Computed values

Within DFT (PBEsol), tetragonal BaAuGaGe₂ (I-4m2) is found to have a lowest zone-center optical phonon frequency (negative if imaginary) of -32.59 cm-1. triclinic ZnPSe₂S (P-1) was studied in PBEsol+D3(BJ), where its conduction-band effective mass equals 0.20 m0. Within hybrid DFT (HSE06), monoclinic K₂PbHfTe₄ (P2/m) (pressure: 0.5 GPa) is found to have a calculated lowest direct bandgap of 0.974 eV. Within evGW0@r2SCAN, rhombohedral NaAg₂AlCl₆ (R3) is found to have a calculated E_gap of 5.38 eV. Within PET-MAD-S 1.6 (machine-learned potential), NbW2Si6 (C222) is found to have a lowest zone-center optical phonon frequency (negative if imaginary) of 157.4 cm-1. triclinic BaCa₈As₂P₄ (P1) was studied in DFT (PBEsol), where its mean electronic dielectric constant ε_∞ equals 7.499 and its long-wavelength refractive index n_∞ averaged over polarisation directions equals 2.738. CdMg2S2Se (R3m) (at 2 GPa) was studied in DFT (r2SCAN), where its volume equals 23.9 Å3/atom. Within B3LYP+SOC, tetragonal MgCd₂HgS₄ (I-42m) is found to have a calculated E_gap of 2.43 eV.